DFT results

r2SCAN+D3(BJ) run on rhombohedral NaScBi2O6 (R3, #146), ε_biax = +1.5% in the (0001) plane finished: cell volume per atom = 14 Å³/atom
TPSS run on CaTi2O4 (Cmcm) finished: near-Fermi-level density of states (DOS, window half-width ≈ 0.4 eV) = 0.418 states/eV per atom
DFT (r2SCAN) run on monoclinic YNi (P21/m, #11) finished: near-Fermi-level density of states (DOS, window half-width ≈ 0.4 eV) = 0.721 states/eV per atom, largest normal-mode wavenumber at the simulation cell's Brillouin-zone center = 183.1 cm-1
DFT (PBEsol) run on trigonal NaLiBe2P2 (P-3m1, #164) finished: low-frequency dielectric constant = 14
DFT (r2SCAN) run on trigonal GaSnIO6 (P312, #149) (remark: doubtful: two programs disagree under PBEsol) finished: low-frequency dielectric constant = 48
DFT (r2SCAN) run on tetragonal MgCd4O5 (I4/m, #87) finished: lowest ω_opt(Γ) (< 0 if imaginary) = 105.0 cm-1
BEEF-vdW run on Mo6PtCu (Pm-3) finished: cell volume per atom = 15 Å³/atom
AM05 run on orthorhombic Sc2HfC2 (Immm, #71) finished: cell volume per atom = 15 Å³/atom